Computed values

Crystal & Symmetry & System & Theory & Remark & Result \\
\hline
H-transfer step from adsorbed C$_{2}$H$_{6}$ to the Ru(10$\bar{1}$5) surface, C$_{2}$H$_{6}$* → C$_{2}$H$_{5}$* + H* & - & - & r²SCAN+rVV10//rev-vdW-DF2 & not checked against measurements & energy of reaction with all species adsorbed separately -0.50 eV \\
SiO$_{2}$(0001) (α-quartz, initially bare, Si-O-Si terminated) after O → 2 F substitution at 4.9 sites/nm² & - & reaction O(surface) + F2(g) → 2 F(surface) + 1/2 O2(g), simulation cell with a 1.44 nm² cross-section parallel to the surface & HSE06//r²SCAN+rVV10 & not checked against measurements; a rebuilt layer, which a real surface needn't reach & average ΔE of reaction over the coverage range from zero to the present coverage -4.66 eV \\
adsorbate-free monoclinic WO$_{3}$(001) surface & - & ordered monolayer of the phosphonic acid C10H6F17O3P (R-PO(OH)2 → RPO3H* + H*, R = 1H,1H,2H,2H-perfluorodecyl, H* on a surface anion), surface density 3.69 molecules per nm², 2 in each cell & r²SCAN+rVV10 on rev-vdW-DF2 geometries & not checked against measurements; protons moved, so the layer isn't quite the equation's product & monolayer formation energy per molecule from the uncoated substrate and the vapor (negative values favorable) -2.90 eV \\
4H-SiC & - & tellurium-on-carbon substitution, 4H structure, k site of the C sublattice, defect charge +2, 1e20 defects per cm³, phonon-carrier scattering excluded, isotropic average & PBEsol (partly with r²SCAN force constants) + T-matrix and Boltzmann transport & the same calculation in r2SCAN missed its lab check on dopants that give free carriers; the defect's scattering is probably a little low; from a small supercell, whose images affect the defect strongly & lattice contribution to thermal conductivity at 300 K including boundary scattering with L$_{b}$ = 20 nm 23.2 W/m·K; lattice contribution to thermal conductivity at 300 K including boundary scattering with L$_{b}$ = 100 nm 46.6 W/m·K; lattice contribution to thermal conductivity at 300 K including boundary scattering with L$_{b}$ = 1000 nm 72.5 W/m·K \\
Zn and Mo co-doped wurtzite GaN (12.5% and 4.17% of cation sites, respectively) & - & σ = 0, Ga$_{40}$Zn$_{6}$Mo$_{2}$N$_{48}$ SQS (one configuration), homogeneous P reversal, wurtzite → h-BN-like → inverted wurtzite & r2SCAN & not checked against measurements & transition-state energy for polarization switching, relative to the initial polar state 372.4 meV per formula unit; energy of the switched state relative to the initial state, with the dopant sites unchanged 5.2 meV per formula unit; half the switched polarization along c 131.4 μC cm⁻² \\
amorphous indium zinc oxide with an atomic In:Zn ratio of 2:1 & - & O atom (bonded to 3 In and 1 Zn; 2.00 Å from the defect) at an O vacancy (charge +2; the missing O was bonded to 3 In and 1 Zn; nearest metals In at 2.1 Å, In at 2.2 Å, Zn at 2.3 Å, In at 2.7 Å and Zn at 3.2 Å) & LAK on r²SCAN geometries & such values missed their lab check; a learned potential made the glass; includes a lasting rearrangement of the glass & NQCC C_Q for ¹⁷O -1.59 MHz \\
ZB GaAs & - & potassium-on-gallium substitution, q = -2, K relaxed off-site, no electron–phonon scattering, defect density 1e20 cm⁻³, T = 300 K, relaxation time approximation & r²SCAN + T-matrix and Boltzmann transport & this method missed its lab check on dopants that give free carriers; the defect's scattering is probably a little low; rough, as an atom is too loosely held to be harmonic & phonon frequency f_50 at 50% of the accumulated κ$_{ph}$ 2.0 THz; phonon MFP at 50% thermal conductivity accumulation 53 nm \\
diamond-cubic Ge & Fd$\bar{3}$m, #227 & complex of an oxygen interstitial defect and a substitutional nitrogen atom, using measured cell parameters, net charge -1 & r2SCAN & - & net Bader charge of one germanium atom located 4.6 Å from the centre of the defect -0.02 e; average Bader charge of 2 Ge atoms 5.0 Å from the defect center -0.03 e \\
amorphous InGaZnO4 of low density (5.53 g/cm³) & - & In atom (bonded to 5 O; to 6 O without the defect; 2.45 Å from the defect) at an O vacancy holding one H (charge +1; as H on metal; the missing O was bonded to 3 In and 1 Ga; nearest metals Ga at 1.9 Å, In at 2.5 Å, In at 2.5 Å, In at 2.6 Å and Ga at 3.3 Å) & r2SCAN & not checked against measurements; a learned potential made the glass; without the cell's charged background, about 0.2 eV higher per unit of positive charge; with the core hole its sign may differ & ΔE$_{B}$(In 1s, initial state) with respect to the pristine-film In average 0.20 eV; defect-induced initial-state shift in the In 1s binding energy of the same atom 0.29 eV \\
bare Cu(111) & - & inhibitor layer of 1-hexene (bound by BuCHCH2 → C6H11* + ½ H2), 1.48 nm² cell & RPBE//r²SCAN+rVV10 & r2SCAN+rVV10 missed its lab check on layers' densities and losses & differential adsorption reaction energy per molecule, 0 → 0.7 molecules/nm² (negative = exothermic) 1.41 eV; differential adsorption reaction energy per molecule, 0.7 → 1.3 molecules/nm² (negative = exothermic) 1.47 eV; differential adsorption reaction energy per molecule, 1.3 → 2 molecules/nm² (negative = exothermic) 1.60 eV \\
gaseous InCl2(NH2)⁺ & - & doublet, cation of: amidodichloroindium & ωB97X-D3(BJ) & - & centre-to-ligand In–Cl distance 2.231 angstrom; distance between In and N 2.255 angstrom; Cl-In-Cl bond angle 152 degrees; Cl–In–N valence angle 104 degrees \\
(10$\bar{1}$4) surface of NiCl$_{2}$ & - & top Ni atom (originally bonded to 5 Cl) carrying 2 PMe3, simulation cell with a 1.44 nm² cross-section parallel to the surface & r²SCAN+rVV10 & another spin state is close in energy & Ni Bader charge 0.51 e; total Bader charge on the ligands 0.81 e; Δz(Ni), outward positive 2.04 angstrom; bond length from the Ni atom to its nearest bonded surface atom 2.24 angstrom; residual coordination number of the Ni atom to the surface 2 \\
gaseous SnMe3(nPr) & - & - & PBE0-D3(BJ) & - & molecular dipole moment 0.27 D; E$_{HOMO}$ -7.17 eV; calculated frontier orbital energy gap 6.85 eV; E$_{ZPE}$ 528.1 kJ mol⁻¹; S°(298 K) 476 J/(mol K); ω of the strongest IR band (harmonic) 777 cm^-1 \\
reaction ZrCl3* → ZrCl2* + Cl* on Si-terminated ZrSi2(021) (axes c < a < b) & - & - & harmonic transition-state theory on r²SCAN+rVV10//rev-vdW-DF2 & the same calculation in rev-vdW-DF2 missed its lab check on barriers & log₁₀ of the forward rate constant k$_{f}$ (s⁻¹) at 200 °C 1.9; log₁₀ of the forward rate constant k$_{f}$ (s⁻¹) at 300 °C 3.8; log₁₀ of the forward rate constant k$_{f}$ (s⁻¹) at 400 °C 5.1; common logarithm of the rate constant of the back reaction in s⁻¹ per site, at 300 °C and unit coverages 3.5 \\
monoclinic ZrO2 & P21/c & Sb on Zr's site, charge +1, no free-carrier scattering, 1e20 defects/cm³, 300 K, relaxation-time approximation & r²SCAN + T-matrix and Boltzmann transport & this method missed its lab check on dopants that give free carriers; the defect's scattering is probably a little low; the host's anharmonic force constants fit less well than usual & phonon frequency f_50 at 50% of the accumulated κ$_{ph}$ 3.1 THz; phonon MFP at 50% thermal conductivity accumulation 17 nm \\
polar orthorhombic (Pca21) HfO$_{2}$ with Ce on 12.5% of the cation sites & - & one Hf$_{28}$Ce$_{4}$O$_{64}$ quasi-random supercell as a single-domain (001) film, equibiaxial strain of 0%, Voigt axes set with 1 on the long axis and 3 on the polarization vector counted from the fluorite structure & r2SCAN & not checked against measurements & piezoelectric coefficient e$_{33}$ -1.41 C/m²; piezoelectric coefficient e$_{31}$ -1.78 C/m²; piezoelectric coefficient e$_{32}$ -1.39 C/m²; piezoelectric coefficient e$_{15}$ -0.24 C/m²; piezoelectric coefficient e$_{24}$ 0.62 C/m² \\